Simulation summary

Within harmonic transition-state theory on rev-vdW-DF2, the reaction Al(CH3)I* → Al(CH3)* + I* on Al-terminated γ-TiAl(110) (remark: this method missed its lab check on barriers) is found to have a log₁₀ of the forward rate constant k_f (s⁻¹) at 200 °C of 12.2, a log₁₀ of the forward rate constant k_f (s⁻¹) at 300 °C of 12.2, a log₁₀ of the forward rate constant k_f (s⁻¹) at 400 °C of 12.2 and a log10(k_rev/s⁻¹) at 300 °C, per site at unit coverages of 11.5.
Within scalar-relativistic r2SCAN, an isolated system of one neutral oxygen atom and one neutral potassium atom (potassium projectile, oxygen target at rest, energies in the laboratory system, classical scattering by the repulsive branch of the lowest state identified) (remark: not checked against measurements) is found to have a S_n at 344 eV of 293 eV Å², a S_n at 1033 eV of 520 eV Å², a S_n at 3444 eV of 775 eV Å² and a S_n at 10331 eV of 921 eV Å².
An O atom (of a hydroxyl; neighbours In at 2.10 Å (which has 5 O), In at 2.10 Å (6 O); H at 0.990 Å; 0.99 Å from the defect) at interstitial H (charge +1; as a hydroxyl; nearest metals Ga at 2.5 Å, In at 2.7 Å, In at 2.7 Å, In at 2.8 Å and Zn at 3.1 Å) in low-density a-InGaZnO4 model with ρ = 5.53 g·cm⁻³ was studied in LAK with a full core hole on r2SCAN geometries (remark: such values missed their lab check; a learned potential made the glass), where its shift in the O K-edge absorption threshold with respect to the same atom without the defect equals 1.26 eV and its O K-edge absorption centroid shift relative to the same atom without the defect equals 1.21 eV.
S substituting for Si at the Σ5 (310)[001] symmetric tilt grain boundary in fluorite CoSi2 (substituting for Si 3.0 Å from the boundary plane, one solute atom per 0.89 nm²) was studied in r2SCAN (remark: not checked against measurements), where its solute binding energy relative to a substitutional site in bulk CoSi2, negative if bound equals -0.27 eV.
Within rev-vdW-DF2//r2SCAN+rVV10, the reaction Hf(NMe2)4 → C8H23HfN4* + H* (by C-H scission; Hf(NMe2)4 = tetrakis(dimethylamido)hafnium) at a full inhibitor layer of CF3COOH (bound by CF3COOH → C2OF3* + O* + ½ H2; 3.4 per nm²), less one molecule per cell, on W(110) (clean surface) (1.48 nm² of surface per supercell) (remark: not checked against measurements; the adsorbed precursor is ionized, so this holds only at about one per cell) is found to have an activation energy E_a referenced to the adsorbed state of 0.24 eV.
H transfer from adsorbed HCN to the Si/Ti-terminated C54-TiSi2(131) surface (unit cell with a < b < c) to give CN* and H* was studied in harmonic transition-state theory on rev-vdW-DF2 (remark: this method missed its lab check on barriers; the surface itself rearranges), where its log₁₀ of the forward rate constant k_f (s⁻¹) at 200 °C equals 7.3, its log₁₀ of the forward rate constant k_f (s⁻¹) at 300 °C equals 8.4 and its log₁₀ of the forward rate constant k_f (s⁻¹) at 400 °C equals 9.2.
The reaction Si-O + H2O → Si-OH + H-O of one molecule with one Si-O bond in a-Si4O5N2 (at one 1.67 Å bond selected for a low product energy, attacked Si coordinated by 3 O and 1 N, leaving O by 2 Si, Si–O–Si angle 91°) was studied in r2SCAN on r2SCAN+rVV10 geometries (remark: the same calculation in r2SCAN+rVV10 missed its lab check on reaction energies; a learned potential made the glass), where its product-state energy with the free molecule plus empty glass as the zero of energy (negative = more stable) equals -0.97 eV.
A Cl atom (in Cl3Si; bonded to Si, and to Hf of the surface; one of 2 alike) of the adsorbed product of the step O-H* + SiCl4 → O-SiCl3* + HCl on hydroxylated monoclinic HfO2(-111), with 2.3 terminal OH and 2.3 bridging OH per nm² (coverage 0.76 per nm²) was studied in r2SCAN+rVV10 (remark: the product may have lower forms), where its d_Cl-Si equals 2.17 Å, its Cl–Hf bond length to the surface equals 2.70 Å and its perpendicular height above the outermost heavy atom of the adsorbate-free substrate equals 0.8 Å.